Task: estimate the GLLB-SC result for SrCF (C2/m).
Answer: calculated lowest direct bandgap 6.638 eV

Task: estimate the HSE06 result for 4H-germanium (applied [112̄0]–[11̄00] shear of +4.5%).
Answer: calculated lowest direct bandgap 0.302 eV